Calculated properties

- potassium molybdenum oxide (K7Mo3O13) (P1, No. 1): r2SCAN+U density 2.95 g/cm³, energy above the convex hull of competing phases 46 meV/atom